DFT results

Within HSE, the Mg–Li complex (Mg(Ga)–Li(Ga)) in wurtzite GaN (lowest-energy configuration for each charge state) (remark: the pair may not be bound; not checked against measurements) is found to have a lowest eigenvalue of the elastic dipole tensor in charge state -2, with the Fermi level at the VBM (positive for lattice expansion) of 5.5 eV, an intermediate principal double-force moment of the defect (elastic dipole, positive = expansive), charge -2, Fermi level at the top of the valence band of 7.4 eV and a largest principal value of the elastic dipole tensor in charge state -2 with the Fermi level at the VBM (positive for lattice expansion) of 8.1 eV.

Within DD-r2SCAN, the W–S complex (W(Hf)–S(O)) in baddeleyite-type HfO2 (lowest-energy configuration for each charge state) (remark: the supercell may bias an open shell's anisotropy; not checked against measurements) is found to have a P_min (q = 0), lowest principal value of the elastic dipole tensor P_ij (P > 0 for expansion) of -7.1 eV, a second-largest principal component of the elastic dipole tensor for charge state 0 (positive if the defect expands the lattice) of 3.6 eV and a largest principal value of the elastic dipole tensor in charge state 0 (positive for lattice expansion) of 18.6 eV.

Al on Si's site next to Al on Si's site in 3C-SiC (F-43m) (in its lowest form at each charge) was studied in r²SCAN (remark: the pair may not be bound; not checked against measurements), where its lowest eigenvalue of the elastic dipole tensor in charge state -2, with the Fermi level at the VBM (positive for lattice expansion) equals 10.3 eV, its intermediate principal double-force moment of the defect (elastic dipole, positive = expansive), charge -2, Fermi level at the top of the valence band equals 11.1 eV and its largest principal value of the elastic dipole tensor in charge state -2 with the Fermi level at the VBM (positive for lattice expansion) equals 11.4 eV.

Within HSE, B on Si's site next to F on O's site in HfSiO4 (I41/amd) (in its lowest form at each charge) (remark: the supercell may bias an open shell's anisotropy; not checked against measurements) is found to have a lowest eigenvalue of the elastic dipole tensor in charge state +1, with the Fermi level at the VBM (positive for lattice expansion) of -6.8 eV, an intermediate principal double-force moment of the defect (elastic dipole, positive = expansive), charge +1, Fermi level at the top of the valence band of -6.2 eV and a largest principal value of the elastic dipole tensor in charge state +1 with the Fermi level at the VBM (positive for lattice expansion) of 3.8 eV.

Vanadium incorporated on the Ga sublattice in beta-Ga2O3 (C2/m) (lowest-energy configuration for each charge state) was studied in DD-r2SCAN (remark: not checked against measurements), where its lowest eigenvalue of the elastic dipole tensor in charge state +2, with the Fermi level at the VBM (positive for lattice expansion) equals 1.7 eV, its intermediate principal double-force moment of the defect (elastic dipole, positive = expansive), charge +2, Fermi level at the top of the valence band equals 1.8 eV and its largest principal value of the elastic dipole tensor in charge state +2 with the Fermi level at the VBM (positive for lattice expansion) equals 3.7 eV.

Within DD-r2SCAN, the Te–Pt complex (Te(Si)–Pt(Si)) in Si-I (lowest-energy configuration for each charge state) (remark: the spin is unsure) is found to have a P_min (q = 0), lowest principal value of the elastic dipole tensor P_ij (P > 0 for expansion) of -3.4 eV, a second-largest principal component of the elastic dipole tensor for charge state 0 (positive if the defect expands the lattice) of 11.9 eV and a largest principal value of the elastic dipole tensor in charge state 0 (positive for lattice expansion) of 12.1 eV.

Within r²SCAN, Ca on Al's site next to a vacancy of Al in alpha-Al2O3 (R-3c) (in its lowest form at each charge) (remark: not checked against measurements) is found to have a lowest eigenvalue of the elastic dipole tensor in charge state -2, with the Fermi level at the VBM (positive for lattice expansion) of 18.2 eV, an intermediate principal double-force moment of the defect (elastic dipole, positive = expansive), charge -2, Fermi level at the top of the valence band of 23.5 eV and a largest principal value of the elastic dipole tensor in charge state -2 with the Fermi level at the VBM (positive for lattice expansion) of 36.5 eV.

Within r²SCAN, the P–Hf complex (P(Si)–Hf(Si)) in α-quartz SiO2 (P3_221) (lowest-energy configuration for each charge state) (remark: not checked against measurements) is found to have a lowest eigenvalue of the elastic dipole tensor in charge state +1, with the Fermi level at the VBM (positive for lattice expansion) of -3.4 eV, an intermediate principal double-force moment of the defect (elastic dipole, positive = expansive), charge +1, Fermi level at the top of the valence band of 3.6 eV and a largest principal value of the elastic dipole tensor in charge state +1 with the Fermi level at the VBM (positive for lattice expansion) of 8.8 eV.